ordered In<sub>0.5</sub>Al<sub>0.5</sub>Sb [R3m, No. 160], (01-18) face, InAlSb<sub>2</sub> termination above InAlSb<sub>2</sub> by r2SCAN+rVV10 -> mean surface energy 0.63 J/m², empty surface states below conduction bottom 0.16 eV, mean tensile surface stress averaged over directions 0.5 N/m
Al<sub>2</sub>O<sub>3</sub> [R-3c, No. 167], interstitial Zn diffusion, corundum, +2 charge state by r2SCAN -> migration barrier (in all three dimensions) 2.22 eV
Ni<sub>x</sub>Fe<sub>1−x</sub>WO<sub>4</sub> (x = 0.25) [P2/c, No. 13], random alloy by r2SCAN+U -> mean sizes of spin moments in atomic spheres (Fe) 3.43 μB, mean sizes of spin moments in atomic spheres (Ni) 1.71 μB
Al17O21N3 [P1], N on O's site, site 1a at 0.15 0.9 0.17 by r2SCAN with HSE06 band edges (remark: further charges may be stable) -> transition level above valence band (0/-1) 1.66 eV, transition level below conduction band (0/-1) 4.21 eV
CaB<sub>2</sub>C<sub>2</sub> [I4/mcm, No. 140], Li substituting for Ca (Li<sub>Ca</sub>) by DD-RSH-CAM -> transition level above valence band (0/-1) 0.02 eV, transition level below conduction band (0/-1) 0.92 eV
BaZnGeSe<sub>4</sub> [Ama2, No. 40], (010) face, Se termination above GeSe<sub>2</sub> (out of ZnGeSe<sub>2</sub>), Zn (out of ZnGeSe<sub>2</sub>), Se and 2 Ba, from the bulk band edges by r2SCAN+rVV10 -> electron affinity 5.7 eV
monoclinic ZrO<sub>2</sub> [P2<sub>1</sub>/c, No. 14], F–N defect pair (F<sub>O</sub>–N<sub>O</sub>) by HSE06 (remark: F_O–N_O(+6) may not be converged) -> net spin moment (charge +6) 0 μB
C-type Y<sub>2</sub>O<sub>3</sub>, Si substituting for Y (Si<sub>Y</sub>), Wyckoff position 24d at (0.28, 0, 0.25), chemical potential limit that minimizes the defect formation energy by r2SCAN with HSE06 band edges -> formation energy with Fermi level in mid gap 1.37 eV